Computed values

monoclinic CrLaF$_{7}$ (P2$_{1}$/c) was studied in r2SCAN+U, where its E$_{form}$ equals -3.47 eV/atom.